Computed values

fluorinated wurtzite ZnO(10-10) with 11.9 F per nm², surface O atom (bonded to 3 Zn; 2.7 Å below the adsorbate-free surface's top heavy atom) beside intact adsorbed SiMe3Cl, coverage 0.75 per nm² | r2SCAN ΔSCF on r2SCAN+rVV10 geometries (remark: its lab check passed, but had no case like this; the surface is metastable, as it has a lower form; at best metastable, as a reacted form is lower; a bond of the surface opens) | O 1s BE (vs. E_vac of the adsorbate-free surface, one-point calibration to experiment) 536.51 eV | binding energy offset of the oxygen 1s photoemission peak from the substrate's own peak -0.66 eV | initial-state term of ΔE_B(O 1s) relative to the substrate line -0.91 eV | screening component of the substrate-referenced oxygen 1s binding-energy shift 0.25 eV
GaP (F-43m) with 6.25% of the Ga atoms replaced by C (1.5×10²¹ cm⁻³), periodic array of neutral dopants, at the undoped r2SCAN lattice, no spin-orbit coupling | LAK on r2SCAN geometries (remark: not checked against measurements) | doping-induced valence band edge shift (aligned at the host cores) -0.052 eV | unfolded spectral weight of the valence band maximum 92 % | fraction of the valence band edge state on carbon 0.9 % | valence band edge spin splitting (minority minus majority) 0.027 eV
zinc-blende InP (space group F-43m), Cr on In's site, net spin 3 μB at charge 0 and 4 μB at charge -1 | DD-r2SCAN (remark: such values missed their lab check) | emission FWHM at 0 K for electron capture in charge state 0 0.13 eV | emission linewidth at 0 K for hole capture by the -1 charge state 0.13 eV
cubic Sc2O3 (space group Ia-3), N on O's site next to a vacancy of Sc, in its lowest form at each charge | DD-r2SCAN (remark: not checked against measurements) | P_min (q = +2, E_F at VBM), lowest principal value of the elastic dipole tensor P_ij (P > 0 for expansion) 1.3 eV | intermediate principal double-force moment of the defect (elastic dipole, positive = expansive), charge +2, Fermi level at the top of the valence band 5.1 eV | largest eigenvalue of the defect force-dipole tensor at charge +2, with the Fermi level at the valence band edge (positive when the defect expands the lattice) 7.0 eV
pristine Pt(111), ordered monolayer of the thiol C11H24OS (R-SH → RS* + ½ H2, R = 11-hydroxyundecyl), 3.75 molecules per nm², 1 per cell | rev-vdW-DF2 (remark: this kind of calculation missed its lab check; such tilts were far too large) | θ_tilt of the chains (vs surface normal) 48 deg
x = 1.75 composition of a-SiOₓ modeled by Si40O70, reaction Si-Si + NH3 → Si-NH2 + H-Si of one molecule with one Si-Si bond, at one 2.32 Å bond picked as typical, with the attacked Si bonded to 3 O and 1 Si, and the leaving Si to 2 O and 2 Si at angles of 106°, 106° and 117° to the bond | transition-state theory on r2SCAN+rVV10 (remark: not checked against measurements; the glass is a bond-switching model; other bonds change too; the search may have missed a lower form; no tunnelling or back reaction) | log₁₀ of the pseudo-first-order rate constant per bond in s⁻¹, in equilibrium with gas at 1 bar and 400 °C -16.9 | log₁₀ of the pseudo-first-order rate constant per bond in s⁻¹, in equilibrium with gas at 1 bar and 900 °C -7.7
amorphous Ga2O3, O atom (bonded to 3 Ga; 3.68 Å from the defect) at interstitial H (charge +1; as a hydroxyl; nearest metals Ga at 2.4 Å, Ga at 2.4 Å, Ga at 2.8 Å, Ga at 3.0 Å and Ga at 3.3 Å) | r2SCAN meta-GGA (remark: such values missed their lab check; a learned potential made the glass) | nuclear quadrupole coupling constant C_Q of ¹⁷O 5.92 MHz | electric field gradient asymmetry parameter 0.44
a-InGaZnO (In:Ga:Zn = 3:1:1), O atom (bonded to 2 In and 1 Zn; to 3 In and 1 Zn without the defect; 2.18 Å from the defect) at an O vacancy holding one H (charge +1; as H on metal; the missing O was bonded to 2 In and 2 Zn; nearest metals Zn at 1.9 Å, Zn at 1.9 Å, In at 2.1 Å, In at 2.5 Å and Zn at 3.7 Å) | r2SCAN meta-GGA (remark: such values missed their lab check; a learned potential made the glass; the sign means little, as η is near 1) | nuclear quadrupole coupling constant C_Q of ¹⁷O 4.35 MHz | electric field gradient asymmetry parameter 0.91
the aqueous equilibrium [Ca(HSO4)(H2O)7]⁺ ⇌ [Ca(SO4)(H2O)7] + H⁺, ligand, in any protonation state: sulfate | PBE0-D3(BJ)/SMD//B3LYP-D4 with 12 explicit outer waters (remark: the same calculation in ωB97M-V/SMD missed its lab check; the method's mean absolute error on like measurements is 2.2 log units) | negative base-10 logarithm of the acid dissociation constant at 25 °C -0.2
a-InZnO (In:Zn = 2:1), 96 O atoms, defect-free, quenched sample 3 | r2SCAN meta-GGA (remark: such values missed their lab check; a learned potential made the glass) | overall mean magnitude of the ¹⁷O NMR quadrupolar coupling C_Q 2.62 MHz | mean absolute value of C_Q (e²qQ/h) for ¹⁷O at the 23 sites bound to 3 metal centres 3.88 MHz | mean absolute value of C_Q (e²qQ/h) for ¹⁷O at the 72 sites bound to 4 metal centres 2.23 MHz
surface-fluorinated monoclinic ZrO2(-111) (F coverage: 18.0 atoms/nm²), reaction Zr* + F* + Hhfac(g) → Zr(hfac)* + HF(g) at a top Zr atom (originally bonded to 6 F; already out on the surface, 6.4 Å from its lattice site), in a rebuilt form of the surface, 1.33 nm² cell | HSE06-D3(BJ)//r2SCAN+rVV10 (remark: not checked against measurements; the surface has many rebuilt forms, and lower ones may exist; the surface is metastable, as it has a lower form) | ΔE of ligand uptake -0.35 eV
a (001) superlattice of anatase TiO2 and SnO2, 2 and 1 cation planes in turn, stress-free | DFT-LDA (remark: not checked against measurements) | energy relative to 0.667 anatase TiO2 + 0.333 rutile SnO2 173.6 meV per formula unit
Ni(PF3)4 adsorbed on Al/Ni-terminated NiAl(110) precovered with 2.4 CH3 per nm², 1.64 nm² cell | optB88-vdW//rev-vdW-DF2 (remark: the same calculation in rev-vdW-DF2 missed its lab check on clean surfaces) | adsorption energy E_ads (negative = bound) -0.67 eV | change in adsorption energy relative to the clean surface (positive = weaker binding) -0.04 eV
β-Si3N4(0001) surface terminated with 6.0 NH2 and 6.0 NH per nm², band of the Si-N stretch of NH2 bonded to Si (2 modes per cell) at the reacting site after the step N-H* + SiPh(OMe)3 → N-SiPh(OMe)2* + MeOH, 1.5 nm² cell | r2SCAN+rVV10 (remark: such values missed their lab check in r2SCAN+rVV10; the product may have lower forms) | position of the band's lowest-lying mode in the harmonic approximation 837 1/cm | highest harmonic normal-mode frequency within the band 849 1/cm | harmonic frequency ω seen with the IR field perpendicular to the surface plane 848 1/cm | ν̃_harm for in-plane polarised light 841 1/cm
conversion of adsorbed cod and O into adsorbed cyclo[CH2CH2CHCHCH2CHCHCH] and OH on Ir(100), cod: 1,5-cyclooctadiene | RPBE//rev-vdW-DF2 (remark: not checked against measurements) | energy of reaction with all species adsorbed separately -0.65 eV
a-GaZnO (Ga:Zn = 1:5), Ga atom (bonded to 4 O at 1.83 to 1.85 Å), defect-free, quenched sample 3 | r2SCAN meta-GGA (remark: such values missed their lab check; a learned potential made the glass) | C_Q(⁷¹Ga) 11.7 MHz | electric field gradient asymmetry parameter 0.59
Cu in place of one N atom 2.1 Å below the TiN(100) surface | rev-vdW-DF2 (remark: this method missed its lab check on pure metals) | substitution energy E_sub, Cu on N site, μ_Cu = μ(bulk Cu), μ_N = μ(NH3, gas) − 3/2 μ(H2) 5.56 eV
WSSe/WSSe bilayer in AbA AbA stacking whose lower layer has its S side up and upper layer its S side down, sequence Se-W-S then S-W-Se from the bottom, under a vertical pressure of 2 GPa, sites lettered from the bottom, anions in capitals | HSE06-D3(BJ) on r2SCAN+rVV10 geometries (remark: not checked against measurements; sensitive to the layer spacing, which this method didn't relax) | ΔH relative to AbA BcB 200.79 meV per unit cell
indium gallium zinc oxide (space group P2/m), vacancy-aluminum pair (VZn–AlGa), with its cations ordered, net spin 0 μB at charge 0 and 1 μB at charge -1, in a metastable form at charge 0 | HSE06 hybrid DFT (remark: one charge is never the lowest (negative U); may be a broken-symmetry spin state; such values missed their lab check) | ΔE_rel at q = 0, initial geometry q = -1 0.73 eV | ΔE_rel at q = -1, initial geometry q = 0 1.14 eV
amorphous In-Ga oxide (In:Ga = 1:1), O atom (bonded to 1 In and 2 Ga; 2.89 Å from the defect) at interstitial H (charge -1; as a hydroxyl; nearest metals In at 2.4 Å, Ga at 2.4 Å, Ga at 2.5 Å, Ga at 2.8 Å and Ga at 3.1 Å) | HSE06 on r2SCAN geometries (remark: such values missed their lab check; a learned potential made the glass; it may ionize in a larger cell; metals trap two of the electrons, and in HSE06 such forms are almost never as stable as charge +1) | nuclear quadrupole coupling constant C_Q of ¹⁷O 4.41 MHz
H-terminated Si0.5Ge0.5(100)-(2×1) with one H per dimer atom, etch step F2(g) → F (on a further Si) + F (on the site's own Si), with the surface's Ge-Si (the named bond) parted, and Ge-H formed (the first reaction of F2 near the Si-Ge back bond of (*Ge)2(*GeH)SiH), near the site: one Ge that starts bonded to Si at 2.39, Si at 2.40, Si at 2.44 and Ge at 2.45 Å, 1.22 nm² cell | r2SCAN+rVV10 (remark: one random arrangement of the alloy) | ΔE_ZPE for forming the product from the separated reactants 0.04 eV
a parallel bilayer of MgCl2 on GaS sliding from AbbA BcA to AbbA CaB stacking, sites lettered from the bottom, anions in capitals, strained to a common lattice | DFT-LDA (remark: not checked against measurements) | peak interlayer shear stress (out of AbbA BcA stacking) 225 MPa
ScF3(100), fivefold site, ligand transfer F* + AlCl(CH3)2 → Cl* + AlF(CH3)2, which hands Cl to a top Sc atom (originally bonded to 5 F; already with 1 Cl in place of as many F), 1.62 nm² cell | ωB97M-V//r2SCAN+rVV10 (remark: r2SCAN+rVV10 missed its lab check on barriers; a higher saddle may lie on the way; a lower path may exist; other bonds change too; the saddle covers only part of the step; the saddle may be that of another motion) | activation barrier relative to the adsorbed state 1.08 eV | apparent activation barrier relative to the separated reactants -1.15 eV | reverse barrier from the adsorbed products 0.54 eV
O interstitial near the amorphous HfO2/amorphous In2O3 interface, 3.0 Å into the amorphous HfO2 from interface 2, bonded to 3 Hf + 1 O at charge 0, bonded to 3 Hf at charge -2 | HSE06 hybrid DFT (remark: one site in one model; a metastable level; this method missed its lab check; includes rebonding) | unrelaxed trap level (-1 → -2, initial-state geometry) above the valence band top of amorphous In2O3 3.15 eV | E(q = -2, geometry of q = -1) − E(q = -2, relaxed geometry) 1.78 eV | mass-weighted structural difference between the equilibrium geometries in charge states -1 and -2 11.9 amu^½ Å